First-principles data

[r2SCAN] Ba₄SeTe₃ (space group Cmmm), (001) biaxial strain, ε = +0.8% (remark: without LO-TO splitting): top zone-centre optical mode = 120 1/cm
[LDA] PbZn2CdSe2Te2 (space group Cm): formation enthalpy = -0.38 eV atom⁻¹
[HSE06] Au2HgGeTe4 (space group I-42m), +0.5% uniaxial strain along [100]: ΔE vs. the undeformed cell = 0.073 meV per atom, uniaxial stress (tension positive) = 0.154 GPa
[WC] Pb₂In₂KCs (space group P4mm): theoretical bandgap energy = 0.00 eV
[SCAN+rVV10] chalcopyrite CdSiAs2 (space group I-42d), +1.5% shear strain between [110] and [001]: theoretical direct gap E_g,dir = 1.031 eV [experiment: unstrained CdSiAs2 (chalcopyrite, I-42d): band gap = 1.51 eV]
[PBEsol] BaBiSbO6 (space group P312): mean high-frequency relative permittivity = 3.981, lattice thermal conductivity at 300 K, averaged over x, y and z = 4.229 W/m·K, in-plane (⊥ c) lattice thermal conductivity at 300 K = 4.957 W/m·K, c-axis κ_lat at 300 K = 2.773 W/m·K, κ_l,avg (300 K, no isotope scattering) = 4.241 W/m·K, static refractive index n(0) averaged over directions = 1.995
[HSE06] AlGaN₂ (space group P4/mmm), +2% biaxial strain in (100), no Poisson relaxation: theoretical direct gap E_g,dir = 3.221 eV
[rev-vdW-DF2] Lu₂La₄O₉ (space group P3m1): theoretical direct gap E_g,dir = 3.847 eV
[PET-OMat-S (machine-learned potential)] Ag₂Au₂La (space group I4/mmm): modulus of rigidity (Hill average) = 13.04 GPa, Young's modulus (Voigt–Reuss–Hill average) = 37.09 GPa, C11 = 83.90 GPa, C12 = 82.06 GPa, C13 = 65.76 GPa, C33 = 123.0 GPa
[TPSS] AgGaGeO4 (space group I-4), on the lattice of AgAlGeO4: theoretical bandgap energy = 1.11 eV
[r2SCAN] ScLiS₂ (space group P-3m1): average volume per atom = 18.0 Å3/atom
[r2SCAN] SnGe₂STe₂ (space group P3m1), at 4 GPa: theoretical direct gap E_g,dir = 0.381 eV
[r2SCAN] CdPbSe₂ (space group R-3m): formation enthalpy = -0.66 eV atom⁻¹
[r2SCAN] VTaN₂ (space group Pmma): theoretical bandgap energy = 0.00 eV
[SG4] Ta₂LuLaO₈ (space group C2): average volume per atom = 12.6 Å3/atom
[PBEsol] Zn₂Ni (space group P-3m1): average volume per atom = 12.4 Å3/atom
[SevenNet-l3i5 (machine-learned potential)] Ca2Cu3Sn (space group R-3m): C44 = 20.35 GPa, ν_H = 0.330, longitudinal wave velocity of the polycrystalline aggregate = 4.138 km s⁻¹, transverse acoustic velocity v_T in polycrystalline form = 2.084 km s⁻¹, Debye temperature derived from elastic moduli = 258.1 K
[r2SCAN+rVV10] WZnF₆ (space group P312) (remark: doubtful: a missing or small moment may come from starting with too little spin, or none): formation enthalpy = -2.45 eV atom⁻¹
[r2SCAN] AlGa₂P₂As (space group Imm2), (010) biaxial strain, ε = +2%: length of lattice vector a = 3.986 Å, unit-cell edge length b = 11.61 Å, c-axis lattice parameter = 5.636 Å, D_calc = 3.861 g/cm^3, nearest-neighbor distance averaged over all atoms = 2.391 Å, smallest first-neighbour distance of arsenic = 2.463 Å
[r2SCAN] HfLaSrBaO₆ (space group Cm): DOS near E_F (about ±0.4 eV) = 0.928 states/eV per atom, maximum phonon frequency at Γ (simulation cell) = 689.0 1/cm
[PBEsol] Na2LiTaS4 (space group P-42m), -2% uniaxial strain along [100]: lowest zone-center optical phonon frequency (negative if imaginary) = 35.78 1/cm
[r2SCAN] ZrNb2ReS8 (space group P3m1): total magnetic moment per atom = 0.15 Bohr magnetons per atom
[PET-OMat-S (machine-learned potential)] MgVRu2 (space group P4/mmm): C44 = 73.41 GPa, ν_H = 0.280, longitudinal wave velocity of the polycrystalline aggregate = 5.732 km s⁻¹, transverse acoustic velocity v_T in polycrystalline form = 3.169 km s⁻¹, Debye temperature derived from elastic moduli = 432.5 K
[HSE06] CdSnO3 (space group Cmcm): lowest zone-center optical phonon frequency (negative if imaginary) = 69.74 1/cm